Simulation summary

FeKF4 [#62]; r²SCAN+U+rVV10; magnetic moment per atom: 0.00 μ_B/atom
Mn3P3N8 [#166]; DFT (PBE); largest atom-resolved magnetic moment: 1.74 μ_B; saturation magnetization: 0.59 T; abs(P(E_F)): 87 %; lowest energy among non-FM spin configurations, referenced to FM: 24.7 meV per magnetic atom
KOH·2H2O [#99], compare: mixture; DFT (PBE); PBE-optimized volume: 10.07 Å³ per atom; ΔE_f (PBE): -1.165 eV atom⁻¹; vs experiment: KOH(H2O)2 (phase not stated): formation enthalpy = -251.2 kcal/mol (298.15 K)
TaF3 [#194], ISPIN = 1; r²SCAN+rVV10; cell volume per atom: 14.7 Å³ per atom
Ir2OsV2Ta3 [#25]; r2SCAN meta-GGA; cell volume per atom: 15.5 Å³ per atom
Zn2Cu4Rh [#166]; r2SCAN meta-GGA; density: 9.40 g/cm^3; energy relative to competing phases: 31 meV/atom; cohesion energy: 3.57 eV atom⁻¹; electronic DOS g(E_F): 0.28 per eV per atom
TlScThF8 [Amm2]; r²SCAN+rVV10; magnetic moment per atom: 0.00 μ_B/atom
Ga2CuRh3 [#164]; r2SCAN meta-GGA; energy required to release solid Ga: 1.69 eV atom⁻¹
MgKP [#198]; HSEsol; E_f: -0.56 eV atom⁻¹
CrGeO4 [#88], transition: Curie; PBE force theorem, mean field; T_C (MFA, magnetic force theorem): 394 K
Tl5O2I [#11]; HSE06 hybrid DFT; computed E_g^dir: 1.52 eV
AlKSi3O8 [#143], compare: structure; RPBE; RPBE equilibrium volume: 16.08 Å³ per atom; energy of formation E_f at the RPBE level: -2.646 eV atom⁻¹; vs experiment: AlKSi3O8 (orthoclase, C2/m): formation enthalpy = -3959.7 kJ/mol, or -3.1569 eV/atom
Sr3Ge2O4Te3 [#160]; r²SCAN+rVV10; cell volume per atom: 23.0 Å³ per atom
AuLi3K2O4 [#12]; r2SCAN meta-GGA; density: 4.66 g/cm^3; energy relative to competing phases: 43 meV/atom; cohesion energy: 3.57 eV atom⁻¹
IrLiO3 [#12]; r2SCAN meta-GGA; magnetic moment per atom: 0.00 μ_B/atom
Mn2CsSbS [#107]; r²SCAN+rVV10; largest altermagnetic band splitting: 0.71 eV; average AM spin splitting: 0.296 eV; energy gain of the most stable altermagnetic configuration over the lowest non-altermagnetic one: 1.0 meV per magnetic atom
Fe3NiAs4 [Pmc21]; r2SCAN meta-GGA; density: 7.77 g/cm^3; energy relative to competing phases: 34 meV/atom; cohesion energy: 3.90 eV atom⁻¹; electronic DOS g(E_F): 0.22 per eV per atom
cubic ZrCaF6, compare: mixture; DFT (PBEsol); PBEsol equilibrium volume: 19.26 Å³ per atom; E_f (PBEsol): -3.844 eV atom⁻¹
Os2TaLuSi [#127]; DFT (PBE); magnetic moment per atom: 0.00 μ_B/atom
AlTaTiC [#186]; DFT (PBE); density: 7.84 g/cm^3; energy relative to competing phases: -40 meV/atom; cohesion energy: 6.84 eV atom⁻¹; electronic DOS g(E_F): 0.33 per eV per atom
CuGe2P3 [#9]; r2SCAN meta-GGA; magnetic moment per atom: 0.00 μ_B/atom
SnNa2F6 [#136]; r2SCAN meta-GGA; cell volume per atom: 14.2 Å³ per atom
YB3O6 [#146]; r2SCAN meta-GGA; magnetic moment per atom: 0.00 μ_B/atom
NiVAs [#62]; r2SCAN meta-GGA; cell volume per atom: 13.2 Å³ per atom